First-principles data

formula  space group  system  theory  result  measured
TiW₂CuCo₈  #156  -  r2SCAN  calculated density 10.88 g cm⁻³; mean NN distance 2.437 Å; length of lattice vector a 4.702 Å; unit cell dimension c 7.573 Å; ⟨d⟩ from the Cu site to its 16 NNs 2.766 Å  -
ZrCoSi  P63mc  -  r2SCAN  calculated density 6.575 g cm⁻³; mean NN distance 2.441 Å; length of lattice vector a 3.981 Å; unit cell dimension c 6.560 Å; ⟨d⟩ from the Co site to its 7 NNs 2.536 Å  -
InZr₃Bi₅  #191  -  r2SCAN  calculated density 8.228 g cm⁻³; mean NN distance 3.187 Å; length of lattice vector a 6.065 Å; unit cell dimension c 9.081 Å; ⟨d⟩ from the Zr site to its 10 NNs 3.075 Å  -
MgInSnPb  #99  -  PBEsol  calculated density 7.459 g cm⁻³; mean NN distance 3.219 Å; length of lattice vector a 3.354 Å; unit cell dimension c 9.201 Å; ⟨d⟩ from the Pb site to its 12 NNs 3.357 Å  -
NbRu₃  #194  -  r2SCAN  calculated density 11.32 g cm⁻³; mean NN distance 2.701 Å; length of lattice vector a 5.551 Å; unit cell dimension c 4.353 Å; ⟨d⟩ from the Ru site to its 12 NNs 2.738 Å  -
CrGa₂Bi₂  #72  -  PBEsol  calculated density 9.166 g cm⁻³; mean NN distance 2.661 Å; length of lattice vector a 5.937 Å; cell parameter along the b axis 12.86 Å; unit cell dimension c 5.786 Å; ⟨d⟩ from the Bi site to its 8 NNs 3.063 Å  -
Zr₂Sn  #194  -  PBEsol  calculated density 7.787 g cm⁻³; mean NN distance 2.913 Å; length of lattice vector a 5.011 Å; unit cell dimension c 5.906 Å; average Zr-site bond length (first coordination sphere) 3.158 Å  -
CsNaO₂  #15  -  r2SCAN  calculated density 3.802 g cm⁻³; mean NN distance 2.033 Å; length of lattice vector a 7.219 Å; cell parameter along the b axis 7.080 Å; unit cell dimension c 6.843 Å; angle between the a and c axes of the conventional cell 110.2 degrees  -
calcium acetylide (CaC₂)  #2  P1̄ configuration 2 prior to optimization  PBEsol  calculated density 2.252 g cm⁻³; mean NN distance 1.689 Å; length of lattice vector a 3.789 Å; cell parameter along the b axis 3.926 Å; unit cell dimension c 7.146 Å; shortest Ca–X distance (X any atom) 2.551 Å  CaC2 (tetragonal, I4/mmm): density 2.22 g/cm³ (298 K)
bismuth(III) sulfide (Bi₂S₃)  #159  -  r2SCAN  calculated density 6.390 g cm⁻³; mean NN distance 2.570 Å; length of lattice vector a 9.300 Å; unit cell dimension c 7.134 Å; ⟨d⟩ from the S site to its 3 NNs 2.753 Å  Bi2S3 (bismuthinite, stibnite type, Pnma): density 6.8081 g/cm³ (299 K, X-ray diffraction)
Hf₂VS₂Se₄  #8  -  rev-vdW-DF2  calculated density 6.548 g cm⁻³; mean NN distance 2.535 Å; length of lattice vector a 18.60 Å; cell parameter along the b axis 3.578 Å; unit cell dimension c 6.006 Å; angle between the a and c axes of the conventional cell 90.52 degrees  -
Ti₈V  #139  -  PBEsol  calculated density 4.971 g cm⁻³; mean NN distance 2.699 Å; length of lattice vector a 9.497 Å; unit cell dimension c 3.214 Å; average Ti-site bond length (first coordination sphere) 2.874 Å  -
CrRu5  P-62m  -  r2SCAN  calculated density 11.67 g cm⁻³; mean NN distance 2.614 Å; length of lattice vector a 4.657 Å; unit cell dimension c 4.224 Å; ⟨d⟩ from the Ru site to its 12 NNs 2.656 Å  -
Cu₂MgCl₄  #39  -  PBEsol  calculated density 3.218 g cm⁻³; mean NN distance 2.280 Å; length of lattice vector a 7.411 Å; cell parameter along the b axis 7.695 Å; unit cell dimension c 10.61 Å  -
PtCu₃Al₆  #156  -  r2SCAN  calculated density 6.072 g cm⁻³; mean NN distance 2.463 Å; length of lattice vector a 4.157 Å; unit cell dimension c 10.01 Å; ⟨d⟩ from the Pt site to its 11 NNs 2.641 Å  -
AgHg₂InS₄  #31  -  r2SCAN  calculated density 6.160 g cm⁻³; mean NN distance 2.511 Å; length of lattice vector a 8.335 Å; cell parameter along the b axis 7.161 Å; unit cell dimension c 6.793 Å; ⟨d⟩ from the Ag site to its 4 NNs 2.556 Å  -